Simulation summary

At the SevenNet-0 (machine-learned potential) level, Ge2BiSbSe5 (space group Cm) (+0.5% uniaxial strain along [100]) shows a frequency of the lowest Γ-point optical mode (negative values denote imaginary frequencies) of -80.60 1/cm.

According to HSE06, NiPt5Fe2 (space group I4/mmm) has a volume of 14.3 Å^3/atom.

According to r2SCAN, ordered Sn0.125Ge0.625Si0.25 (space group R3m) has a ΔEf of 0.06 eV per atom.

At the HSE06 level, stannite BeCu2SnSe4 (space group I-42m) shows a calculated energy gap of 0.71 eV.